r²SCAN run on β-Si₃N₄ (space group P6₃/m), Pt-on-Si substitution, charge -2 (remark: such values missed their lab check; the ground state's spin is unsure) finished: initial-state N 1s binding-energy shift from the perfect crystal (one atom 3.2 Å from the defect's centre) = -0.84 eV, initial-state N 1s binding-energy shift from the perfect crystal (one atom 3.3 Å from the defect's centre) = -0.90 eV